| Formula | Symmetry | System | Theory | Calculated smallest direct gap [eV] |
|---|---|---|---|---|
| C₁₀H₁₂As₂ | P-1 | - | r²SCAN+D3(BJ) | 2.979 |
| Ba3RhC3N3 | P63/m | +1.6% uniaxial strain along [11-20], other dimensions held | DFT-HSE06 | 1.510 |